Simulation summary

| crystal | symmetry | case | method | result |
|---|---|---|---|---|
| Ac2PuO6 | #164 | - | r²SCAN | crystal density 9.47 g/cm^3; formation energy with respect to competing phases 29 meV/atom; atomization energy per atom 6.33 eV atom⁻¹ |
| PtAgBi2 | #164 | - | the RPA on the bulk modulus (on r2SCAN's orbitals) | random phase approximation (RPA) bulk modulus B 85.5 GPa |
| NaFeAlH6 | #149 | - | r²SCAN | mean ΔE for complete H2 loss 0.45 eV per molecule; theoretical gravimetric H2 release capacity 5.41 % |
| (10-14) Ca3Ni7B2 surface | #166 | without spin polarization | r²SCAN | E_vac − EF 3.13 eV |